DFT results

Au8Zn2Al [C2/m] / r²SCAN / mean Bader charge (Au) -0.42 e / mean Bader charge (Zn) 0.68 e / mean Bader charge (Al) 2.02 e